Computed values

GaB5P6 in P31m | r²SCAN | orientationally averaged electronic relative permittivity εr,∞: 9.207
Na2K2CsH5 in C2/m, No. 12 | r²SCAN+D3(BJ) | orientationally averaged electronic relative permittivity εr,∞: 2.739 | long-wavelength index of refraction (isotropic average): 1.655